Simulation summary

DFT (PBEsol) predicts that Co2AgAl2 in R-3m has a theoretical band gap of 0.00 eV.
PBE0@PBE gives GaAlIn2N4 in P3m1 (ε_[11-20] = -1.6%, uniaxial) a theoretical band gap of 2.31 eV.